DFT results

HfTa2Si6 (C222), (130) surface
functional: r2SCAN meta-GGA
surface energy σ: 2.20 J/m²

La31Pb (Pm-3m)
functional: r2SCAN meta-GGA
average volume per atom: 36.3 Å³ per atom

Ruddlesden-Popper Sr3Cr2O7 (I4/mmm), (001) surface
functional: r2SCAN meta-GGA
E_vac − E_F: 2.98 eV

Ag2GaBS4 (I-4)
functional: DD-r2SCANH with spin-orbit coupling
E_g^dir − E_g (DD-r2SCANH): 0.14 eV

CaFe2O4-type strontium yttrium oxide
functional: r2SCAN meta-GGA
mass density: 5.35 g/cm^3
energy relative to competing phases: -11 meV per atom
cohesive energy (E_coh): 6.68 eV per atom
experiment: density 5.28 g/cm³ (ceramic, 298 K, bulk density of sintered sample, 98.8% dense)

In8Mo12O47 (P1)
functional: r2SCAN meta-GGA
net magnetic moment μ: 0.03 μ_B/atom

CrSn(PO4)2 (P2_1/m)
functional: r2SCAN+U
G: 36 GPa
modulus of elasticity in tension: 84 GPa

titanium disulfide (R-3m), hydrogen in an interstitial position (H_i)
functional: r2SCAN+rVV10, against HSE06's band edges
formation energy of H_i⁺ at the VBM: 0.33 eV